Calculations on cobalt(II) selenide in R-3m with r²SCAN+rVV10 yield a lattice parameter a of 3.678 Å, a c-axis length of 18.52 Å, a ρ_calc of 6.336 g/cm³, an avg. NN distance r_NN of 2.263 Å and an average spacing between neighboring layers of 6.171 Å. In experiments on CoSe (B8, P63/mmc), the density is 7.647 g/cm³. Calculations on I_Te (site 2 of 3) in Sb4 Te3 in C2/m (1 in 18) with r²SCAN+D3(BJ) yield a lattice parameter a of 7.492 Å, a b-axis lattice constant of 4.346 Å, a c-axis length of 27.85 Å, an average distance from the dopant site to its 3 nearest neighbors of 3.242 Å and a volumetric strain based on volume per atom of 0.579 %. With r2SCAN meta-GGA, we obtain for Au3 Sb2 in Pbam a lattice parameter a of 6.995 Å, a b-axis lattice constant of 8.488 Å, a c-axis length of 4.208 Å, a ρ_calc of 11.09 g/cm³, an avg. NN distance r_NN of 2.667 Å and a min. internuclear distance of 2.663 Å. With r2SCAN meta-GGA, we obtain for ScNi4Zn in F-43m a lattice parameter a of 6.686 Å. With r2SCAN meta-GGA, we obtain for Fe_Co in Co1 Ir2 Nb1 in P4/mmm (1 in 8) a lattice parameter a of 3.842 Å, a c-axis length of 3.769 Å, an average distance from the dopant site to its 12 nearest neighbors of 2.697 Å and a volumetric strain based on volume per atom of 0.037 %. With r2SCAN meta-GGA, we obtain for Pd substituting for Ni (site 1 of 2) in Ni3Al2 in Fdd2 (1 in 18) a lattice parameter a of 8.444 Å, a b-axis lattice constant of 11.98 Å, a c-axis length of 4.632 Å, an average distance from the dopant site to its 12 nearest neighbors of 2.617 Å and a volumetric strain based on volume per atom of 1.472 %. With r²SCAN+D3(BJ), we obtain for Hf1 Se8 Te2 Ti4 in P-3m1 a lattice parameter a of 3.612 Å and a c-axis length of 30.89 Å. Calculations on Ca_Sr in N1 Ni2 Si2 Sr1 in I4/mmm (1 in 5) with r2SCAN meta-GGA yield a lattice parameter a of 3.798 Å, a c-axis length of 11.87 Å, an average distance from the dopant site to its 4 nearest neighbors of 2.600 Å and a volumetric strain based on volume per atom of -1.149 %. Calculations on Au1 In1 Ni2 in Fm-3m with r2SCAN meta-GGA yield a lattice parameter a of 6.128 Å, a ρ_calc of 12.39 g/cm³, an avg. NN distance r_NN of 2.654 Å and a mean interatomic distance between nickel and its 8 nearest neighbouring atoms of 2.654 Å. With r²SCAN+D3(BJ), we obtain for In8 S1 Se3 Te4 in P3m1 a lattice parameter a of 4.162 Å and a c-axis length of 34.35 Å. With r2SCAN meta-GGA, we obtain for Ga_As in As1 Ni2 in Fm-3m (12.5% Ga) a lattice parameter a of 5.419 Å, an average distance from the dopant site to its 8 nearest neighbors of 2.377 Å and a volumetric strain based on volume per atom of -0.091 %. Calculations on Zn_Ni (site 3 of 4) in Fe2 Ni7 Pt5 in P4/mmm (14.3% Zn) with r2SCAN meta-GGA yield a lattice parameter a of 2.732 Å, a c-axis length of 23.97 Å, an average distance from the dopant site to its 12 nearest neighbors of 2.686 Å and a volumetric strain based on volume per atom of 1.132 %.